{"formula": "Ba3AgRu2O9", "sg": "P-3m1", "xc": "r²SCAN", "remark": "elastically unstable", "ρ [g cm⁻³]": 6.84}
{"formula": "monoclinic Ba5Mg", "sg": "C2/m", "xc": "r²SCAN", "ρ [g cm⁻³]": 3.34}
{"formula": "monoclinic Na3Pb2NpSe6", "sg": "C2/m", "xc": "r2SCAN+rVV10", "ρ [g cm⁻³]": 6.24}
{"formula": "triclinic Co2FeV3(PO4)6", "sg": "P1", "xc": "r2SCAN+U", "ρ [g cm⁻³]": 3.47}